Calculated properties

Calculations on a free-standing Hf0.5Zr0.5O2 slab (parent phase: monoclinic P21/c, orientation: (-111), cation layers: 6) (2 H2O adsorbed on each side of the slab per 44 Å² cell, alternating Hf and Zr cation planes) with r²SCAN+rVV10 (remark: not checked against measurements; sensitive to the arrangement of H) yield an average cation Bader charge in cation layer 1 (counted from the surface with the higher vacuum level) of 2.66 e, an average cation Bader charge in cation layer 2 (counted from the surface with the higher vacuum level) of 2.67 e, an average cation Bader charge in cation layer 3 (counted from the surface with the higher vacuum level) of 2.67 e, an average cation Bader charge in cation layer 4 (counted from the surface with the higher vacuum level) of 2.67 e, an average cation Bader charge in cation layer 5 (counted from the surface with the higher vacuum level) of 2.67 e and an average cation Bader charge in cation layer 6 (counted from the surface with the higher vacuum level) of 2.66 e.